Computed values

formula, symmetry, system, method, remark, result, observed
magnetite (Fe3O4), No. 227, +1.6% (001) biaxial strain, GGA-PBEsol, -, density 5.361 g cm⁻³; average nearest-neighbor distance ⟨dNN⟩ 1.908 angstrom; shortest O–X distance (X in the first shell) 1.866 angstrom; longest O bond length in the first coordination shell 2.054 angstrom; strain component in the direction normal to (001) -1.926 %, "unstrained Fe3O4 (spinel, Fd-3m): density 5.24 g/cm³ (293 K)"
rhombohedral BiSb3SeTe5, No. 160, under uniaxial strain of +3% in the [1-100] direction, PET-MAD-S 1.6+D3(BJ) (machine-learned potential), -, volume 33 Å³/atom, -
Ca2MnCoO6, P4/mmm, -, GGA-PBEsol, -, ΔHf -2.1 eV per atom, -
B2 NiSi, Pm-3m, -, PW91, -, electronic density of states near the Fermi level (within about 0.2 eV) 0.328 states/eV per atom, -
CrPS4, -, freestanding sheet, HSE, -, E_vac − E_CBM 4.5 eV, -
rhombohedral Li3Ni3TeO8, No. 166, -0.8% (0001) biaxial strain, GGA-PBEsol, -, electronic density of states near the Fermi level (within about 0.4 eV) 0.237 states/eV per atom; spin polarisation near the Fermi level 75.41 %; highest spin moment of any atom 1.266 μ_B; E_strain 1.463 meV/atom; ⟨σ∥⟩ (tension positive) -2.577 GPa, -
hexagonal CuBe4P3, No. 187, 1 GPa, r²SCAN, -, calculated band-gap energy 0.0 eV, -
TaVSe5, I4mm, at 1 GPa, rev-vdW-DF2, -, electronic density of states near the Fermi level (within about 0.2 eV) 0.675 states/eV per atom, -
monoclinic GaTaS2Se2, No. 10, -, r2SCAN+rVV10, doubtful: it includes the strain energy of another functional's geometry, ΔHf -0.8 eV per atom, -
cubic PtGe, No. 216, 4 GPa, LDA, -, a-axis lattice constant 5.450 angstrom; density 10.99 g cm⁻³; average nearest-neighbor distance ⟨dNN⟩ 2.360 angstrom; average distance from the Pt site to its 4 nearest neighbors 2.360 angstrom, -
orthorhombic HfSnO4, No. 65, +1.6% (010) biaxial strain, PET-OMat-S (machine-learned potential), -, E_strain 10.01 meV/atom; ⟨σ∥⟩ (tension positive) 7.613 GPa, -
tetragonal ScIn2AlN4, No. 111, -, HSE03, -, calculated band-gap energy 2.2 eV, -
Pb4Sn3Ge, P-43m, -, MACE-MPA-0 (machine-learned potential), -, longitudinal wave speed cL in a polycrystal 2.367 km s⁻¹; transverse wave speed cT in a polycrystalline solid 1.073 km s⁻¹; θD from elastic constants 107.8 K, -
Bi2Sb2S3Se3, R3m, -, revPBE+D3, -, calculated band-gap energy 0.3 eV, -
TaSe2, -, freestanding sheet, PBE+SOC, -, workfunction 5.4 eV, -
monoclinic CdAl4O7, No. 15, under uniaxial strain of +2.4% in the [100] direction, WC, -, electron band mass 0.40 mₑ, -
rock-salt AgBr, Fm-3m, -, PBEsol+SOC, -, "calculated direct gap Eg,dir 2.394 eV", "AgBr (phase not stated): smallest direct gap 4.44 eV (4.2 K, exciton peak plus binding energy, optical absorption)"
CsCl-type CsI, No. 221, -, GLLB-SC, -, harmonic average of the effective mass of holes over crystal directions 1.126 mₑ, -
monoclinic Y2GeSiO7, No. 8, -1% (010) biaxial strain, GGA-PBE, -, E_strain 1.858 meV/atom; ⟨σ∥⟩ (tension positive) -2.004 GPa, -
monoclinic AgGaTe2, No. 12, -, r²SCAN, -, "density 7.254 g cm⁻³; average nearest-neighbor distance ⟨dNN⟩ 2.893 angstrom; a-axis lattice constant 7.120 angstrom; cell length b 4.105 angstrom; c lattice constant 7.179 angstrom; ∠(a, c) of the conventional cell 109.2 degrees", "AgGaTe2 (chalcopyrite, I-42d): density 6.05 g/cm³ (X-ray)"
hexagonal AgFeP, No. 189, -, GGA-PBE, -, magnetic moment 0.9 μB per atom, -
orthorhombic NaNiSi2O6, No. 21, -, PBE+U, -, a-axis lattice constant 5.532 angstrom; cell length b 9.496 angstrom; c lattice constant 5.533 angstrom, -
AlBN2, P3m1, -, LDA, -, "calculated direct gap Eg,dir 5.126 eV", -
CoAgZn2, P4/mmm, "+1% biaxial strain in the (001) plane, other dimensions held", r²SCAN, doubtful, electronic density of states near the Fermi level (within about 0.2 eV) 0.453 states/eV per atom, -
trigonal AgYSe2, No. 156, -, GGA-PBE, doubtful, average ε∞ 7.550, -
δ-WN, No. 187, under uniaxial strain of +2.4% in the [1-100] direction, GGA-PBE, -, electronic density of states near the Fermi level (within about 0.2 eV) 0.534 states/eV per atom; avg. Fermi velocity vF 6.783 10⁵ m/s; longitudinal stress in uniaxial tension (+) or compression (−) 11.69 GPa, -
zinc-blende ZnS, -, under uniaxial strain of +1% in the [110] direction, GW (G0W0 from PBE), -, "calculated direct gap Eg,dir 3.079 eV", "unstrained ZnS (sphalerite, F-43m): band gap 3.6 eV (at Γ)"
rhombohedral CuBiO2, No. 166, -, MACE-MPA-0 (machine-learned potential), without LO-TO splitting, highest Γ-point phonon frequency 331 cm⁻¹, -
α-Sn, No. 227, -, GGA-PBEsol, -, empirical-model Hv 3.366 GPa; longitudinal wave speed cL in a polycrystal 3.563 km s⁻¹; transverse wave speed cT in a polycrystalline solid 1.987 km s⁻¹; θD from elastic constants 201.5 K, "Debye temperature 210 K (gray); Sn (I41/amd): transverse speed of sound 1670 m/s (298 K, rolled); Sn (body-centred tetragonal, I41/amd): Knoop hardness 7 kgf/mm²; Sn (phase not stated): longitudinal speed of sound 3.32 km/s (bulk (plate) velocity)"
orthorhombic KNa2Cl3, No. 71, "+3% [100] uniaxial strain, lateral dimensions fixed", AM05, -, calculated band-gap energy 4.9 eV, -
trigonal W2Mo2SSe7, No. 156, "-2.4% biaxial strain in (0001), no Poisson relaxation", optB88-vdW, -, electron band mass 0.54 mₑ, -
tetragonal AlGaN2, No. 123, under uniaxial strain of +0.5% in the [110] direction, r²SCAN, -, volume 9 Å³/atom, -